First-principles data

When a magnesium–silicon defect pair (Mg_{Si}–Si_{C}) in 4H-SiC (h site of Si, k site of C, net magnetization 2 μB in the +2 charge state and 1 μB in the +1 charge state, +2 charge state in a metastable structure) is calculated with DD-r2SCAN + one-dimensional multiphonon theory with HSE06 coupling (remark: it has rearranged away from the named sites; one charge is never the lowest (negative U); depends on where the coupling is taken; such values missed their lab check badly, and real capture can be far faster), the direct multiphonon hole capture cross-section at 300 K, charge state +1 is 4.4e-18 cm².